{"compound": "coesite (SiO2)", "space_group": "C2/c", "system": "holes", "method": "HSE06 with spin–orbit coupling", "highest power factor over relaxation time (300 K) [×10¹⁰ W/(m K² s)]": 10, "highest power factor over relaxation time (600 K) [×10¹⁰ W/(m K² s)]": 19, "highest power factor over relaxation time (900 K) [×10¹⁰ W/(m K² s)]": 23}
{"compound": "As4Be2SiSn", "space_group": "I-4", "system": "electron carriers", "method": "HSE06 with spin–orbit coupling", "highest power factor over relaxation time (with a coefficient of at least 100 microvolt per K, 300 K) [×10¹⁰ W/(m K² s)]": 2.5, "highest power factor over relaxation time (with a coefficient of at least 100 microvolt per K, 600 K) [×10¹⁰ W/(m K² s)]": 21}
{"compound": "thallium tin oxide (Tl2SnO3)", "space_group": "Pnma", "system": "electron carriers", "method": "HSE06 with spin–orbit coupling", "highest power factor over relaxation time (300 K) [×10¹⁰ W/(m K² s)]": 22, "highest power factor over relaxation time (600 K) [×10¹⁰ W/(m K² s)]": 46, "highest power factor over relaxation time (900 K) [×10¹⁰ W/(m K² s)]": 71}
{"compound": "CdHg2S2Se", "space_group": "Cmc21", "system": "electron carriers", "method": "r2SCAN with spin–orbit coupling", "remark": "The undoped crystal's own electrons and holes change the coefficient by 10 μV/K or more up to 10¹⁸ per cm³ at 600 K and up to 10¹⁸ at 900 K, and the second set's often at heavier doping and lower temperature too. Those values hang on the gap, and on giving electrons and holes the same relaxation time. r2SCAN usually makes a gap too narrow. HSE06 gives these bands a gap of 0.79 eV", "highest power factor over relaxation time (300 K) [×10¹⁰ W/(m K² s)]": 0.74, "highest power factor over relaxation time (600 K) [×10¹⁰ W/(m K² s)]": 2.2, "highest power factor over relaxation time (900 K) [×10¹⁰ W/(m K² s)]": 4.3}
{"compound": "ε-silver vanadium oxide", "space_group": "C2/m", "system": "mobile holes (h⁺)", "method": "r2SCAN with spin–orbit coupling", "remark": "The undoped crystal's own electrons and holes change the coefficient by 10 μV/K or more up to 10¹⁸ per cm³ at 600 K and up to 10²⁰ at 900 K, and the second set's often at heavier doping and lower temperature too. Those values, of which some even have their sign reversed, hang on the gap, and on giving electrons and holes the same relaxation time. r2SCAN usually makes a gap too narrow. HSE06 gives these bands a gap of 1.87 eV", "highest power factor over relaxation time (300 K) [×10¹⁰ W/(m K² s)]": 11, "highest power factor over relaxation time (600 K) [×10¹⁰ W/(m K² s)]": 13, "highest power factor over relaxation time (900 K) [×10¹⁰ W/(m K² s)]": 13}
{"compound": "BaCF2O3Zn", "space_group": "P63/m", "system": "electron carriers", "method": "HSE06 with spin–orbit coupling", "highest power factor over relaxation time (300 K) [×10¹⁰ W/(m K² s)]": 2.9, "highest power factor over relaxation time (600 K) [×10¹⁰ W/(m K² s)]": 9.5, "highest power factor over relaxation time (900 K) [×10¹⁰ W/(m K² s)]": 18}
{"compound": "Cu2GeHgS3Te", "space_group": "Cm", "system": "electron carriers", "method": "HSE06 with spin–orbit coupling", "highest power factor over relaxation time (with a coefficient of at least 100 microvolt per K, 300 K) [×10¹⁰ W/(m K² s)]": 1.4, "highest power factor over relaxation time (with a coefficient of at least 100 microvolt per K, 600 K) [×10¹⁰ W/(m K² s)]": 7.9, "highest power factor over relaxation time (with a coefficient of at least 100 microvolt per K, 900 K) [×10¹⁰ W/(m K² s)]": 17}
{"compound": "gallium aluminum antimonide (GaAlSb2)", "space_group": "R3m", "system": "electron carriers", "method": "r2SCAN with spin–orbit coupling", "remark": "The undoped crystal's own electrons and holes change the coefficient by 10 μV/K or more up to 10¹⁸ per cm³ at 900 K, and the second set's often at heavier doping and lower temperature too. Those values hang on the gap, and on giving electrons and holes the same relaxation time. r2SCAN usually makes a gap too narrow. HSE06 gives these bands a gap of 0.81 eV", "highest power factor over relaxation time (300 K) [×10¹⁰ W/(m K² s)]": 7.8, "highest power factor over relaxation time (600 K) [×10¹⁰ W/(m K² s)]": 29, "highest power factor over relaxation time (900 K) [×10¹⁰ W/(m K² s)]": 61}